* AlB3N4 (No. 25), under 1.5 GPa: rev-vdW-DF2 largest B–ligand distance in the first coordination shell 1.499 Å, change in cell volume -3.490 %